DFT results

amorphous InGaZnO4 of low density (5.24 g/cm³), Ga atom (bonded to 4 O; 3.23 Å from the defect) at interstitial H (charge +1; as a hydroxyl; nearest metals Zn at 2.4 Å, In at 2.6 Å, In at 2.9 Å, In at 3.1 Å and Ga at 3.2 Å) by DFT-r2SCAN (remark: such values missed their lab check; a learned potential made the glass) → quadrupole coupling C_Q of ⁷¹Ga 13.4 MHz, field-gradient asymmetry η 0.30
Si(100)-(2×1) with every dimer capped by one OH and one H, the OH groups aligned on one side of the row, C atom (in C5H2F6O2; bonded to O and 2 C, and to Si of the surface) of reacted hexafluoroacetylacetone (enol) (inserted into a surface Si-Si bond), 0.85 nm⁻² coverage by r2SCAN ΔSCF on r2SCAN+rVV10 geometries (remark: not checked against measurements; other products may be lower) → core-level C 1s binding-energy shift (relative to C bonded to O and 2 C in gaseous Hhfac, 1.31, 1.36 and 1.52 Å from its heavy neighbours) -3.05 eV, initial-state part of the C 1s shift (relative to C bonded to O and 2 C in gaseous Hhfac, 1.31, 1.36 and 1.52 Å from its heavy neighbours) -1.09 eV, final-state (screening) part of the C 1s shift (relative to C bonded to O and 2 C in gaseous Hhfac, 1.31, 1.36 and 1.52 Å from its heavy neighbours) -1.96 eV